When the ligand transfer F* + SiCl4 → Cl* + SiFCl3, which hands Cl to a top Al atom (originally bonded to 2 O and 2 F) on fluorinated α-Al2O3(0001), with 10.2 F per nm² (1.37 nm² cell) is calculated with r2SCAN+rVV10 (remark: the starting site has a lower form), the equilibrium length of the newly formed Cl-Al bond in the optimized product structure is 2.06 angstrom.
When the ligand transfer F* + SiCl4 → Cl* + SiFCl3, which hands Cl to a top Al atom (originally bonded to 6 F; already with 1 Cl in place of as many F) on α-AlF3(01-12) at its sixfold-coordinated site (1.92 nm² cell) is calculated with r2SCAN+rVV10 (remark: the product has a lower form), the equilibrium length of the newly formed Cl-Al bond in the optimized product structure is 2.14 angstrom.
When the ligand transfer F* + SiCl4 → Cl* + SiFCl3, which hands Cl to a top Al atom (originally bonded to 4 F and 2 O) on AlOF in the amorphous phase (1.39 nm² cell) is calculated with r2SCAN+rVV10 (remark: one site of one small amorphous model; the starting site has a lower form), the equilibrium length of the newly formed Cl-Al bond in the optimized product structure is 2.60 angstrom.